First-principles data

Task: estimate the DFT-LDA result for a Be atom occupying an As lattice site in Ge2As2Te5 in No. 164 (1 of 8 replaced) (remark: doubtful: it includes the strain energy of another functional's geometry).
Answer: energy of substitution 0.05 eV